Computed values

Cu (Fm-3m), Ni_Cu + B_i defect complex, 108-site supercell, 4.03 Å apart, sharing 1 host neighbour, B beside 6 Cu by PBEsol on rescaled r²SCAN geometries (remark: not checked against measurements; the lone B has another site of nearly the same energy; may not be converged with the k-mesh) -> E_bind (> 0 attractive, < 0 repulsive) -0.002 eV
Mo (Im-3m), substitutional Cu-S pair (both on Mo sites), 108-site supercell, 4.59 Å apart, on lattice sites 4.46 Å apart, sharing 2 host neighbours by r2SCAN (remark: this method missed its lab check on indium's pairs in Cu and Ag; may not be converged with the k-mesh) -> E_bind (> 0 attractive, < 0 repulsive) 0.009 eV